Calculated properties

compound & space group & case & functional & remark & result \\
\hline
gaseous POBr & - & name: bromooxophosphorus & binary-encounter-Bethe (BEB) theory on G0W0 levels//ωB97X-D3(BJ) & not checked against measurements & electron-impact total ionization cross section (TICS) at 12 eV 0.241 Å²; electron-impact total ionization cross section (TICS) at 15 eV 1.31 Å²; electron-impact total ionization cross section (TICS) at 20 eV 3.36 Å²; electron-impact total ionization cross section (TICS) at 30 eV 6.10 Å²; electron-impact total ionization cross section (TICS) at 50 eV 8.25 Å²; electron-impact total ionization cross section (TICS) at 70 eV 8.64 Å² \\
reaction CH* → C* + H* on Al-terminated NiAl(100) & - & - & RPBE//rev-vdW-DF2 & - & forward activation barrier from the adsorbed reactant 1.63 eV \\
an O vacancy near the interface of amorphous Al2O3 on monolayer MoS2 & - & 1.5 Å into the amorphous Al2O3 from interface 1 & HISS & one site in one model; one charge is only metastable; includes a wider rearrangement of the stack; a lower structure may be missing; the same calculation in HSE06 missed its lab check & +2/+1 transition energy above the valence-band top of single-layer MoS$_2$ 3.76 eV; +2/0 transition energy above the valence-band top of single-layer MoS$_2$ 3.12 eV \\
amorphous indium gallium zinc oxide with an atomic ratio of In:Ga:Zn = 1:1:2 & - & In atom (bonded to 5 O at 2.07 to 2.20 Å), defect-free, quenched sample 8 & r²SCAN & such values missed their lab check, which had only other elements; a learned potential made the glass & ¹¹⁵In nuclear quadrupole coupling constant (C_Q) 233 MHz; EFG asymmetry parameter η 0.30 \\
otherwise H-terminated Si(110) & - & band of the antisymmetric Ge-H stretch of GeH3 bonded to Ge (one mode per cell) at the reacting site after the step Ge2H6(g) → GeH3* + GeH3* (at two bonded surface atoms (bare Si and bare Ge)), 1.3 nm² cell & GGA-PBEsol & the product may have lower forms & band position (harmonic approximation) 2074 cm^-1 \\
HfZrO$_4$ & Pc & tungsten atom occupying a hafnium lattice site paired with an aluminum atom occupying a zirconium lattice site, polar orthorhombic phase, Hf and Zr in alternate (001) planes, charge -3, spin 1, about C1 symmetry, nucleus: O with 1 Al at 1.83 Å, 1 W at 2.09 Å and 1 Zr at 2.12 Å, 2.09 Å from the atom with the most spin & PBEsol on HSE06 geometries & - & ¹⁷O isotropic hyperfine coupling constant -4.26 MHz; ¹⁷O anisotropic hfi parameter (A∥ − a)/2 -4.75 MHz; integrated spin magnetization in the atom's Voronoi volume 0.117 electrons \\
gaseous TiH & - & name: titanium monohydride & CCSD(T)//ωB97X-D3(BJ) & - & adiabatic electron affinity E$_{ea}$ 0.83 eV \\
SiClI$_3$* → SiI$_3$* + Cl* on the Si-terminated Mo$_5$Si$_3$(110) surface & - & - & harmonic transition-state theory on optB88-vdW//rev-vdW-DF2 & the same calculation in rev-vdW-DF2 missed its lab check on barriers & log10 of the forward rate constant in s⁻¹ at 200 °C 6.8; log10 of the forward rate constant in s⁻¹ at 300 °C 7.9; log10 of the forward rate constant in s⁻¹ at 400 °C 8.6; log₁₀(k_−1/s⁻¹), reverse step, per site with θ = 1 for each reacting adsorbate, T = 300 °C 4.9; log10 of the reaction probability per incident gas molecule at 300 °C 0.0 \\
hydroxylated h-La$_2$O$_3$(0001) (10.0 OH nm⁻²) & - & band of the Hf-Cl stretch of Cl bonded to Hf (one mode per cell) at the reacting site after the step O-H* + O-HfCl3* → (O)2HfCl2* + HCl (earlier: HfCl4 binds at O-H and loses Cl as HCl), 1.2 nm² cell & r2SCAN+rVV10 & not checked against measurements; one of several forms of this termination; the product may have lower forms; less sure, as it couples to atoms that were held & infrared intensity I$_⊥$ (per cell, field perpendicular to the surface plane) 45 km/mol \\
the reaction SiH2I2* → SiH2I* + I* on Si-terminated NbSi2(10-12) precovered with 7.8 CH3 per nm² & - & 1.53 nm² cell & harmonic transition-state theory on RPBE//rev-vdW-DF2 & the surface itself rearranges; an adsorbed state may be short-lived; it may split as it lands; the saddle has no imaginary mode on a rigid slab; the layer rearranges into a higher form than its reference, and a lower one may exist; may include a further rebuilding of the surface; an earlier saddle may be higher; the reactant is unbound in this method, so this means little & log10 of the forward rate constant in s⁻¹ at 200 °C -11.1; log10 of the forward rate constant in s⁻¹ at 300 °C -7.2; log10 of the forward rate constant in s⁻¹ at 400 °C -4.4 \\
phosphorus vacancy near the interface of Al$_2$O$_3$ with the In-terminated (001) surface of InP & - & 8.0 Å into the InP from interface 1, the upper cation-terminated (001) face of InP against Al2O3, at a site bonded to 4 In & r²SCAN & one site in one model; the same calculation in HSE06 missed its lab check & Hubbard U of the defect level, U_eff, with q = 0 as the middle charge state -0.13 eV; Hubbard U of the defect level, U_eff, with q = -1 as the middle charge state 0.82 eV \\
ZnO & - & silicon atom occupying a zinc lattice site paired with a copper atom occupying a zinc lattice site, charge +2, spin 1/2, about C1 symmetry, nucleus: Cu with 3 O at 1.88 to 1.89 Å, part of the defect and with the most spin & HSE & transition-metal guests' couplings missed their lab check; much of the isotropic part may be the PAW potential's error; the orbital term is left out, and may be large & isotropic ⁶³Cu HFCC -261 MHz \\